DFT results

Within r2SCAN+U, monoclinic CaCuO₂ [#12] is found to have a ⟨V_Bader⟩(Ca) of 11.0 Å³, a ⟨V_Bader⟩(Cu) of 11.2 Å³ and a ⟨V_Bader⟩(O) of 13.2 Å³. Within DFT-r2SCAN, tetragonal Sc₂Rh₄ZnIn [#123] is found to have a G-modulus of 74.8 GPa, a Young's modulus E of 195 GPa, a Poisson coefficient of 0.30, a volumetric mass density of 9.09 g/cm³, a bulk modulus under hydrostatic loading of 167 GPa and a universal anisotropy index A^U of 0.08.